| formula | space group | system | functional | remark | result |
|---|---|---|---|---|---|
| Sc<sub>2</sub>Al<sub>3</sub>Ge<sub>2</sub> | C2/m | (100) surface plane, 9.6 Å thick film | PBEsol | - | WF 4.01 eV |
| α-copper(II) orthovanadate | - | (001) surface plane, 12.1 Å thick film | r2SCAN | - | ionization potential 6.63 eV |
| Sc<sub>3</sub>GeN | Cmcm | point defect Bi<sub>Sc</sub> (14-fold site), 1/18 substitution | r2SCAN | - | substitution energy E<sub>sub</sub> 3.34 eV |
| TaWGe | P31m | - | r2SCAN+SOC | - | DOS within ~0.4 eV of E<sub>F</sub> 0.368 states/eV per atom |
| Zn<sub>6</sub>S<sub>5</sub>Te | C2 | (100) surface plane, 5.8 Å thick film | r2SCAN | - | ionization potential 5.79 eV |
| Pt3Ni4 | R3m | - | r2SCAN | - | calculated E<sub>gap</sub> 0.00 eV |
| Au<sub>3</sub>SnBi<sub>3</sub> | - | (10-11)-cut slab, with a thickness of about 14 Å, orientation given in the ordered crystal's own axes | HSEsol | - | calculated E<sub>gap</sub> 0.00 eV |
| YScTe | P4/nmm | (100) surface, 12.6 Å film | PET-OMat-S (machine-learned potential) | - | specific surface energy 0.82 J/m² |
| MnPt<sub>3</sub>O<sub>8</sub> | R-3m | two-dimensional structure, 1 monolayer | HSE06 | not the ground state | magnetic moment 0.25 μB/atom |
| ZrCo<sub>4</sub>Pd | F-43m | point defect Ni<sub>Co</sub>, 1/16 substitution | HSE06 | - | DOS within ~0.4 eV of E<sub>F</sub> 0.364 states/eV per atom; spin polarisation in the vicinity of the Fermi level 9.71 %; total spin moment per cell 27.07 μB; highest spin magnetic moment among all atomic sites 2.166 μB |
| Ba3Zr2PbO9 | P-3m1 | - | PBEsol | - | effective mass of electrons 0.64 mₑ |
| ScZr<sub>3</sub>Pd<sub>12</sub> | P4/mmm | - | r2SCAN | - | lattice constant a 3.986 Å; lattice parameter c 16.00 Å |
| BaIrNiSi<sub>2</sub> | I-4m2 | - | PBEsol | - | single-crystal elastic constant C33 65.99 GPa; single-crystal elastic constant C44 56.34 GPa; isotropic Poisson ratio (VRH) 0.288; longitudinal acoustic velocity (polycrystalline average) 3.885 km/s; v<sub>t</sub> (polycrystal) 2.119 km/s; Debye temperature (elastic) 262.4 K |
| Fr2NiCl6 | Fm-3m | - | r2SCAN | doubtful | reciprocal of the direction-averaged inverse hole effective mass 3.133 mₑ |
| Sr<sub>5</sub>CaAs<sub>4</sub>P<sub>2</sub> | Amm2 | - | BEEF-vdW | doubtful: the gap is so narrow that the bands may be inverted | reciprocal of the direction-averaged inverse hole effective mass 0.578 mₑ |
| ordered Hf<sub>0.8</sub>Zr<sub>0.2</sub>Se<sub>2</sub> | C2/m | two-dimensional structure, 2-layer stack | rVV10 | - | ionization potential 5.68 eV |